Within r²SCAN+SOC, Ag₃TeSe₄ (Pmn2₁) (remark: doubtful: it includes the strain energy of another functional's geometry) is found to have a ΔH_f of 0.0 eV per atom.
Substitutional zinc on the copper site (Zn(Cu)) in Cs₄Cu₂SbBi (Amm2) (25% Zn) was studied in GGA-PBEsol (remark: doubtful: the moment doesn't fit the electron count, so bands are partly filled on this k-mesh), where its M_tot per cell equals 0.853 μ_B and its highest spin magnetic moment among all atomic sites equals 0.071 μ_B.
Within rVV10, a nanosheet of CuGeO₃ (C2/m) (1 layer) (remark: not the ground state) is found to have a total magnetic moment per atom of 0.2 Bohr magnetons per atom.
Within mBEEF, Li2TlICl2 (I-42m) is found to have a ΔH_f of -1.6 eV per atom.
Substitutional nickel on the platinum site (Ni(Pt)) in PdPt₂Ti₂ (P4/mbm) (1 in 12) was studied in HSE, where its density of states within about 0.4 eV of the Fermi energy equals 0.355 states/eV per atom.
stannite-type HgCu₂GeTe₄ (100) (12.3 Å film) was studied in HSE, where its electron affinity (EA) equals 4.6 eV.
Within r²SCAN+D3(BJ), a nanosheet of ordered Zr₀.₅Ti₀.₅SeTe (Pm) (2 layers) is found to have a mean nearest-neighbour distance of 2.661 Å, a geometric thickness (center to center of the outermost atoms) of 10.16 Å and a mean interlayer spacing ⟨d⟩ of 6.519 Å.
Within r²SCAN, a thin (112̄0)-oriented layer of InNbS₂ (about 8 Å thick, with V for the outermost Nb) is found to have a total magnetic moment per atom of 0.1 Bohr magnetons per atom.
Within GGA-PBEsol, alpha-Nb₂C (010) (Pnma) (9.2 Å film) is found to have a work function Φ of 3.5 eV.
Within r²SCAN+rVV10, Sn₂NiLa₆ (111) (Fm3̄m) (11.7 Å film) is found to have a surface energy γ of 0.8 J/m2.
Within optB86b-vdW, SnPdNi₅Sr₂ (Cm) (remark: doubtful: it includes the strain energy of another functional's geometry) is found to have a ΔH_f of -0.2 eV per atom.
Within vdW-DF3-opt2, CoScBN (100) (P4/nmm) (9.9 Å film) is found to have a density of states within about 0.2 eV of the Fermi energy of 0.456 states/eV per atom.